Task: estimate the PBEsol+SOC result for Ni4Cu3 in R3 (on the lattice of Pt4Cu3).
Answer: magnetic moment 0.26 μB per atom

Task: estimate the r2SCAN result for Sr3V2O6 in I4/mmm.
Answer: magnetic moment 0.33 μB per atom

Q: What does r2SCAN give for GeVTe3 in R-3 (constrained to the GeCrTe3 lattice)?
A: The magnetic moment is 0.40 μB per atom.

Q: What does HSE06 give for NiAl2S4 in C2/m?
A: The magnetic moment is 0.00 μB per atom.

Q: What does optB88-vdW give for Fe7Al2 in P-3m1 ((0001) plane strained biaxially by +3.6%)?
A: The magnetic moment is 1.74 μB per atom.

Task: estimate the HSE06 result for Fe3Ag3O4 in R-3m (on the lattice of Ag3Au3O4).
Answer: magnetic moment 1.10 μB per atom

Task: estimate the HSE06 result for Ti2PtAu in P4/mmm (constrained to the Ti2PtPd lattice).
Answer: magnetic moment 0.46 μB per atom

Q: What does HISS give for GdCo3Pt2 in P6/mmm?
A: The magnetic moment is 2.39 μB per atom.

Q: What does HSE06 give for CrSi2 in P4/mmm (remark: not the ground state)?
A: The magnetic moment is 0.64 μB per atom.

Task: estimate the WC result for V2Pd5Rh in I4/mmm.
Answer: magnetic moment 0.19 μB per atom

Q: What does LDA give for B2 MnZn in Pm-3m (on the lattice of MnAl)?
A: The magnetic moment is 1.32 μB per atom.

Task: estimate the HISS result for CoV2S6 in C2/m (constrained to the MnV2S6 lattice).
Answer: magnetic moment 0.17 μB per atom

Task: estimate the rVV10 result for FeAs2O in Pmc21 (ε_[100] = -1.2%, uniaxial).
Answer: magnetic moment 0.00 μB per atom

Q: What does PBEsol give for CoSi in Immm (on the lattice of RuSi)?
A: The magnetic moment is 0.10 μB per atom.

Q: What does r2SCAN give for FeNi4 in I4/m?
A: The magnetic moment is 1.16 μB per atom.
Experimentally, Fe0.2Ni0.8 (alloy, Fm-3m) has a saturation moment per atom of 1.04 μB.

Task: estimate the LDA (VWN) result for Co3Rh in Pm-3m.
Answer: magnetic moment 1.38 μB per atom